DFT results

[DFT-r2SCAN] Se54Ge32As14 glass (remark: a learned potential made the glass): static k value = 12.121
[r2SCAN+rVV10] Se40Ge24Te21Sb15 glass (remark: a learned potential made the glass): mean Z*_Ge = 2.35 e, mean Z*_Sb = 2.81 e, mean Z*_Se = -1.75 e, mean Z*_Te = -1.29 e
[r2SCAN+rVV10] amorphous Si87O7C6 at 2.470 g/cm³ (remark: a learned potential made the glass; this method failed its lab check; its conductivities tend to be low): thermal conductivity at 300 K from Allen-Feldman theory = 0.734 W m-1 K-1, thermal diffusivity α at 300 K = 0.409 mm²/s
[DFT-r2SCAN] SiO2-Al2O3-Ta2O5 glass (molar ratio 74.2:13.2:12.6) (remark: a learned potential made the glass): energy of formation = -2.943 eV/atom
[r2SCAN+rVV10] Se50Sb31As19 glass (remark: a learned potential made the glass; this method failed its lab check; its conductivities tend to be low): thermal conductivity at 300 K from Allen-Feldman theory = 0.159 W m-1 K-1, thermal diffusivity α at 300 K = 0.120 mm²/s
[DFT-r2SCAN] amorphous Si38B37H25 at 2.259 g/cm³ (remark: a learned potential made the glass): static k value = 15.081
[DFT-r2SCAN] amorphous Fe68P23Co9 (remark: a learned potential made the glass): specific heat capacity in the harmonic approximation at 500 K = 0.475 J/(g K), specific heat capacity in the harmonic approximation at 600 K = 0.481 J/(g K)
[DFT-r2SCAN] Zr68P18Cu14 glass (remark: a learned potential made the glass; not converged): thermoelectric power (TEP) at 300 K = 1.4 uV/K
[r2SCAN+rVV10] SnO2-GeO2-WO3 glass (molar ratio 51:29:20) (remark: a learned potential made the glass; this method failed its lab check; its conductivities tend to be low): Allen–Feldman thermal conductivity κAF at T = 600 K = 0.678 W m-1 K-1
[r2SCAN+rVV10] Sb53Te26Se21 glass (remark: a learned potential made the glass): specific heat capacity in the harmonic approximation at 100 K = 0.179 J/(g K), specific heat capacity in the harmonic approximation at 150 K = 0.199 J/(g K), specific heat capacity in the harmonic approximation at 200 K = 0.207 J/(g K), specific heat capacity in the harmonic approximation at 250 K = 0.211 J/(g K), specific heat capacity in the harmonic approximation at 300 K = 0.213 J/(g K), specific heat capacity in the harmonic approximation at 400 K = 0.215 J/(g K)
[r2SCAN+rVV10] amorphous Hf90Al10 oxynitride with 14% N (remark: a learned potential made the glass): mass density ρm = 9.14 g/cm3
[r2SCAN+rVV10] HfO2-Ta2O5-La2O3 glass (molar ratio 57.1:25:17.9) (remark: a learned potential made the glass): specific heat capacity in the harmonic approximation at 500 K = 0.337 J/(g K), specific heat capacity in the harmonic approximation at 600 K = 0.348 J/(g K)